Simulation summary

formula  symmetry  case  theory  remark  surface energy γ [J/m2]
tetragonal WTiO4  I4_1md  (110) face, d_slab = 11.9 Å  HSE12  doubtful: it includes the strain energy of another functional's geometry  0.62
cubic Fr2TlAlF6  Fm-3m  (110) face, d_slab = 6.4 Å  HISS  doubtful: it includes the strain energy of another functional's geometry  0.20
orthorhombic Ca2Pb  Pnma  (100) face, d_slab = 18.4 Å  HSE06  doubtful: it includes the strain energy of another functional's geometry  0.59
trigonal RuTlTeO6  P312  (11-20) face, d_slab = 5.3 Å  r²SCAN  doubtful: it includes the strain energy of another functional's geometry  0.57